## WMoSe2Te2 (space group P3m1), +2.25% biaxial strain in the (0001) plane
HSE06@PBE results
remark: doubtful: the step to a band edge, which was taken from another method's bands, may not hold here
calculated E$_g$ (direct): 0.775 eV

## Ag3CuPd2Sn2 (space group Pm)
PET-OMat-S (machine-learned potential) results
cell volume per atom: 17.5 Å^3/atom

## Ti$_2$W$_3$Cu (space group C2, no. 5)
PET-OMAD-S (machine-learned potential) results
remark: without LO-TO splitting
top zone-centre optical mode: 291 cm-1

## ordered Sn$_{0.1}$Si$_{0.4}$Ge$_{0.5}$ (space group I$\bar{4}$, no. 82), -0.5% strain applied along the [001] axis
AM05 results
calculated band gap E$_g$: 0.60 eV

## Rb3MnF5 (space group P4/mbm)
PBE+U results
magnetization M: 0.56 Bohr magnetons per atom

## Sr$_2$VGe$_2$O$_8$ (space group P4bm, no. 100)
PBE+U results
magnetization M: 0.08 Bohr magnetons per atom

## HfTaV$_4$N$_6$ (space group P3m1, no. 156)
revPBE results
electronic density of states near the Fermi level (within about 0.4 eV): 0.716 states/eV per atom

## GaB$_5$N$_3$P$_3$ (space group P3m1, no. 156), under 1.5 GPa
rev-vdW-DF2 results
electronic density of states near the Fermi level (within about 0.4 eV): 0.100 states/eV per atom

## SnReS$_2$Te$_2$ (space group P3m1, no. 156)
r²SCAN+rVV10 results
calculated band gap E$_g$: 0.00 eV

## Li$_7$NbO$_6$ (space group R3, no. 146), +1% equibiaxial strain in (10$\bar{1}$0)
PET-OMAD-S (machine-learned potential) results
cell volume per atom: 9.3 Å^3/atom

## α-quartz SiO$_2$ (space group P3$_2$21, no. 154)
rigid-ion Morse (force field) results
remark: doubtful
relative total energy (Ima2 phase taken as zero): -129.4 meV/atom

## In2PAs (space group P3m1)
GFN1-xTB (tight binding) results
frequency of the lowest Γ-point optical mode (negative values denote imaginary frequencies): 30.99 cm-1